{"compound": "otherwise H-saturated Si(001)(2×1)", "system": "reaction SnH3* + H* → SnH2* + H2(g) (elimination from an adsorbed fragment; the group's H leaves with the other site's H) at neighbouring atoms of two dimers in one row (Ge-SnH3 and Ge-H), 2.36 nm² supercell", "method": "transition-state theory on HSE06-D3(BJ)//r²SCAN+rVV10", "remark": "not checked against measurements; a spin crossing wasn't calculated", "log10 k (k in s⁻¹) at 400 °C": 0.5, "log10 k (k in s⁻¹) at 600 °C": 3.7, "log10 k (k in s⁻¹) at 800 °C": 5.6, "log10 k (k in s⁻¹) at 1000 °C": 7.0}